DFT results

According to r2SCAN+rVV10, CdGdKTe3 (Cmcm, no. 63) has a mh* (∥ a) of 0.24 m0, a hole mass parallel to the c-axis of 1.7 m0 and a hole eff. mass (b direction) of 1.7 m0.
According to r2SCAN+rVV10, PuY2Rb3Te6 (C2/m, no. 12) has a hole eff. mass (b direction) of 2.1 m0, a hole eff. mass (5° from a) of 4.6 m0 and an effective hole mass along a direction tilted 5° from the normal to the a–b plane of 24 m0.
At the r²SCAN level, Pb2V2O11Se2 (P-1, no. 2) shows a hole effective mass along a direction 14° from [1−1−1] of 1.9 m0, a hole effective mass along a direction 17° from [1−11] of 4.0 m0 and a hole effective mass along a direction 14° from [110] of 5.2 m0.
According to r2SCAN+rVV10, Rb4IBr3 (I4/mmm, no. 139) has a valence-band hole effective mass within the ab plane of 1.9 m0 and a hole mass parallel to the c-axis of 21 m0.